Task: estimate the LAK on r²SCAN geometries result for an O atom (bonded to 2 In, 1 Ga and 1 Zn; 3.20 Å from the defect) at an O vacancy holding two H (charge +2; as one H on metal and a hydroxyl; the missing O was bonded to 1 In, 1 Ga and 1 Zn; nearest metals Zn at 1.9 Å, Ga at 2.1 Å, In at 2.9 Å, Ga at 3.3 Å and Ga at 3.3 Å) in amorphous 1:2:1 indium-gallium-zinc oxide (remark: such values missed their lab check; a learned potential made the glass).
Answer: quadrupole coupling C_Q of ¹⁷O -3.43 MHz